At the r2SCAN with semicore states level, an In atom (bonded to 5 O at 2.03 to 2.42 Å) in non-crystalline In–Ga–Zn oxide with [In]:[Ga]:[Zn] = 10:1:1 (defect-free, quenched sample 6) (remark: such values missed their lab check, which had only other elements; a learned potential made the glass) shows a ¹¹⁵In C_Q of -350 MHz.
According to LAK on r2SCAN geometries, an In atom (bonded to 6 O; 3.80 Å from the defect) at an O vacancy holding one H (charge +1; as H on metal; the missing O was bonded to 1 In, 1 Ga and 1 Zn; nearest metals Ga at 1.7 Å, In at 2.0 Å, Zn at 3.2 Å, Ga at 3.2 Å and In at 3.7 Å) in non-crystalline In–Ga–Zn oxide with [In]:[Ga]:[Zn] = 3:2:1 (remark: such values missed their lab check, which had only other elements; a learned potential made the glass; includes a lasting rearrangement of the glass) has a ¹¹⁵In C_Q of 111 MHz.
At the LAK on r2SCAN geometries level, an In atom (bonded to 5 O at 2.07 to 2.32 Å) in amorphous In-Zn mixed oxide with a molar In-to-Zn ratio of 5:1 (defect-free, quenched sample 6) (remark: such values missed their lab check, which had only other elements; a learned potential made the glass) shows a ¹¹⁵In C_Q of -244 MHz.
According to LAK on r2SCAN geometries, an In atom (bonded to 5 O; 3.60 Å from the defect) at an O vacancy with one H 2.7 Å away (charge -1; as H on metal; the missing O was bonded to 3 In and 1 Zn; the metals nearest to the vacant site are In at 1.5 Å, In at 2.1 Å, Zn at 2.2 Å, In at 2.4 Å and In at 3.7 Å) in amorphous In-Zn mixed oxide with a molar In-to-Zn ratio of 2:1 (remark: such values missed their lab check, which had only other elements; a learned potential made the glass; it may ionize in a larger cell; metals trap two of the electrons, and in HSE06 such forms are almost never as stable as charge +1) has a ¹¹⁵In C_Q of 277 MHz.
At the LAK on r2SCAN geometries level, an In atom (bonded to 5 O; 3.76 Å from the defect) at an O vacancy (charge +2; the missing O was bonded to 4 In; nearest metals In at 2.4 Å, In at 2.4 Å, In at 2.4 Å, In at 2.5 Å and In at 3.1 Å) in In2O3 in the amorphous phase (remark: such values missed their lab check, which had only other elements; a learned potential made the glass) shows a ¹¹⁵In C_Q of 262 MHz.
According to r²SCAN, an In atom (bonded to 6 O; 3.47 Å from the defect) at an O vacancy (charge 0; the missing O was bonded to 1 In and 2 Ga; nearest metals In at 1.4 Å, Ga at 1.8 Å, Ga at 2.3 Å, In at 3.5 Å and In at 3.5 Å) in non-crystalline In–Ga–Zn oxide with [In]:[Ga]:[Zn] = 3:1:1 (remark: such values missed their lab check, which had only other elements; a learned potential made the glass; it may ionize in a larger cell) has a ¹¹⁵In C_Q of 123 MHz and a quadrupolar asymmetry of 0.57.
According to LAK on r2SCAN geometries, an In atom (bonded to 6 O at 2.05 to 2.40 Å) in amorphous In-Ga-Zn oxide (In:Ga:Zn = 1:4:1) (defect-free, quenched sample 5) (remark: such values missed their lab check, which had only other elements; a learned potential made the glass) has a ¹¹⁵In C_Q of -284 MHz.
According to HSE06 on r2SCAN geometries, an In atom (bonded to 5 O; 2.83 Å from the defect) at an O vacancy (charge +2; the missing O was bonded to 1 In and 3 Zn; nearest metals Zn at 2.2 Å, In at 2.2 Å, Zn at 2.3 Å, Zn at 2.3 Å and In at 2.8 Å) in non-crystalline In–Ga–Zn oxide with [In]:[Ga]:[Zn] = 5:1:3 (remark: such values missed their lab check, which had only other elements; a learned potential made the glass) has a ¹¹⁵In C_Q of 324 MHz.